Relaxed structures from a DFT study of Ru at the coincidence interface of Ir(111) with N-terminated TiN(111)

They can include metastable forms and reference structures, such as a clean host or a free molecule. Learned potentials proposed many of the starting structures, and made any amorphous part.

A slab (Ir92N52RuTi39), relaxed in r2SCAN with the first 42 atoms held:
184
Lattice="10.8748 0 0 -5.4374 9.4178 0 0 0 32.82" pbc="T T F"
Ti 7.55 0.943 12.436
Ti 2.505 2.425 12.401
Ti 5.468 3.04 12.425
Ti 3.389 5.272 12.439
Ti 1.255 7.512 12.445
Ti 4.16 8.182 12.442
Ti -3.866 8.955 12.449
Ti 4.538 0.226 12.466
Ti -0.409 1.743 12.467
Ti 8.428 3.881 12.514
Ti 0.479 4.67 12.451
Ti 6.262 5.952 12.511
Ti -1.74 6.808 12.533
N 2.851 0.74 13.329
N 0.884 2.955 13.33
N 3.794 3.553 13.324
N 10.812 0.065 13.394
N 5.825 1.366 13.387
N 6.695 4.219 13.409
N -1.159 5.136 13.415
N 1.765 5.807 13.392
N 4.616 6.474 13.442
N -3.465 7.292 13.416
N -0.461 7.974 13.44
N 8.801 2.199 13.454
N 2.506 8.688 13.609
Ir -0.15 0.739 15.307
Ir 2.589 0.84 15.314
Ir 7.947 0.832 15.347
Ir 5.299 0.951 15.302
Ir -1.645 3.09 15.284
Ir 1.109 3.146 15.314
Ir 3.842 3.274 15.309
Ir 6.533 3.368 15.304
Ir -0.319 5.431 15.304
Ir 2.393 5.567 15.305
Ir 5.172 5.687 15.282
Ir -4.112 7.881 15.308
Ir -1.414 7.909 15.284
Ir 1.184 7.924 15.351
Ir 3.858 7.929 15.352
Ir -2.922 5.562 15.462
N 2.925 0.716 6.504
N 5.857 1.443 6.51
N 8.781 2.174 6.516
N 0.832 2.898 6.504
N 3.768 3.619 6.501
N 6.696 4.344 6.516
N -1.258 5.071 6.519
N 1.672 5.795 6.511
N 4.605 6.518 6.514
N -3.347 7.238 6.519
N -0.422 7.961 6.518
N 2.509 8.69 6.512
N 5.435 9.414 6.512
Ti 1.253 1.207 7.239
Ti 4.18 1.926 7.235
Ti 2.093 4.101 7.236
Ti 5.021 4.828 7.249
Ti 9.198 0.483 7.252
Ti 7.104 2.654 7.256
Ti -0.841 3.379 7.256
Ti -2.928 5.551 7.268
Ti 0.001 6.27 7.261
Ti 2.932 7 7.25
Ti 5.859 7.729 7.259
Ti -2.091 8.445 7.257
Ti 0.834 9.168 7.252
N 4.594 0.233 8.787
N 7.529 0.961 8.792
N -0.42 1.693 8.787
N 2.508 2.411 8.778
N 5.444 3.137 8.788
N 8.367 3.868 8.808
N 0.41 4.591 8.793
N 3.35 5.306 8.783
N 6.28 6.03 8.807
N -1.681 6.755 8.812
N 1.252 7.483 8.794
N 4.182 8.206 8.792
N -3.766 8.923 8.794
Ti 10.839 0.026 9.908
Ti 2.92 0.706 9.874
Ti 5.849 1.399 9.902
Ti 8.751 2.166 9.926
Ti 0.819 2.911 9.877
Ti 3.782 3.62 9.865
Ti 6.695 4.333 9.918
Ti -1.253 5.076 9.928
Ti 1.712 5.804 9.904
Ti 4.617 6.543 9.922
Ti -3.356 7.244 9.926
Ti -0.401 7.939 9.931
Ti 2.511 8.685 9.914
N 9.194 0.479 11.139
N 1.239 1.211 11.084
N 4.182 1.914 11.078
N 7.115 2.634 11.124
N -0.839 3.384 11.119
N 2.102 4.109 11.08
N 5.027 4.821 11.108
N 0.013 6.287 11.13
N 2.932 7.006 11.136
N 5.837 7.729 11.127
N -2.101 8.445 11.12
N 0.84 9.165 11.138
N -2.929 5.551 11.16
Ir 1.196 0.067 17.503
Ir 3.901 0.079 17.517
Ir 6.59 0.082 17.529
Ir 9.326 0.065 17.527
Ir -0.204 2.394 17.505
Ir 2.516 2.42 17.496
Ir 7.919 2.41 17.498
Ir 5.213 2.456 17.503
Ir -1.57 4.728 17.542
Ir 1.135 4.745 17.504
Ir 3.849 4.79 17.509
Ir 6.552 4.806 17.538
Ir -2.876 7.148 17.548
Ir -0.175 7.113 17.513
Ir 2.507 7.117 17.532
Ir 5.239 7.162 17.5
Ir 1.156 1.636 19.726
Ir 3.873 1.645 19.742
Ir 6.591 1.646 19.717
Ir 9.31 1.633 19.724
Ir -0.211 3.987 19.728
Ir 2.51 3.987 19.735
Ir 5.236 3.997 19.744
Ir 7.948 3.986 19.728
Ir -1.569 6.343 19.749
Ir 1.158 6.338 19.734
Ir 6.589 6.346 19.735
Ir 3.872 6.351 19.734
Ir -2.92 8.692 19.741
Ir -0.187 8.708 19.736
Ir 2.519 8.699 19.722
Ir 5.237 8.701 19.71
Ir -0.208 0.85 21.951
Ir 2.512 0.858 21.963
Ir 5.242 0.85 21.959
Ir 7.955 0.852 21.954
Ir -1.57 3.204 21.957
Ir 1.162 3.204 21.956
Ir 3.875 3.199 21.973
Ir 6.581 3.212 21.953
Ir -2.921 5.57 21.971
Ir -0.202 5.55 21.962
Ir 2.514 5.569 21.968
Ir 5.237 5.564 21.971
Ir -4.269 7.917 21.957
Ir -1.568 7.907 21.978
Ir 1.164 7.92 21.964
Ir 3.879 7.909 21.953
Ir 1.138 0.054 24.145
Ir 3.884 0.057 24.142
Ir 1.172 4.785 24.146
Ir -0.205 7.14 24.139
Ir 6.606 0.076 24.16
Ir 9.314 0.072 24.174
Ir -0.238 2.404 24.185
Ir 2.53 2.427 24.159
Ir 7.952 2.421 24.178
Ir 5.229 2.465 24.195
Ir -1.587 4.767 24.151
Ir 3.882 4.782 24.197
Ir 6.549 4.783 24.189
Ru -2.923 7.131 24.155
Ir 2.551 7.107 24.191
Ir 5.22 7.094 24.182
Ir 1.175 1.599 26.296
Ir 3.845 1.605 26.301
Ir 6.615 1.667 26.283
Ir 2.384 3.915 26.291
Ir -0.227 4.029 26.295
Ir 7.922 3.963 26.286
Ir 1.113 6.336 26.299
Ir -1.557 6.35 26.317
Ir 6.709 6.418 26.283
Ir -2.915 8.703 26.321
Ir -0.169 8.718 26.326
Ir 2.554 8.703 26.282
Ir 5.195 8.69 26.286
